- orthorhombic BiInO₃ (bismuth indate) (#33): DD-r2SCANH with spin-orbit coupling DD-r2SCANH minimum direct gap minus fundamental gap 0.11 eV